First-principles data

formula	symmetry	system	method	remark	result
Pd3Be	Cmcm	-	r²SCAN	not checked against measurements	ballistic-limit conductance per cross-sectional area, current crossing the (111) plane 0.686 ×10¹⁵ S/m²; mean ballistic G/A, averaged over all planes 0.628 ×10¹⁵ S/m²
Sn4Ni3	C2/m	-	LAK	not checked against measurements	ballistic-limit conductance per cross-sectional area, current crossing the (111) plane 0.567 ×10¹⁵ S/m²; mean ballistic G/A, averaged over all planes 0.519 ×10¹⁵ S/m²
Lu2Ni2In	Cmmm	with the a axis shorter than b	r²SCAN	not checked against measurements	ballistic-limit conductance per cross-sectional area, current crossing the (001) plane 0.547 ×10¹⁵ S/m²; ballistic-limit conductance per cross-sectional area, current crossing the (100) plane 0.629 ×10¹⁵ S/m²; ballistic-limit conductance per cross-sectional area, current crossing the (010) plane 0.314 ×10¹⁵ S/m²; ballistic-limit conductance per cross-sectional area, current crossing the (110) plane 0.623 ×10¹⁵ S/m²; ballistic-limit conductance per cross-sectional area, current crossing the (101) plane 0.681 ×10¹⁵ S/m²; ballistic-limit conductance per cross-sectional area, current crossing the (011) plane 0.552 ×10¹⁵ S/m²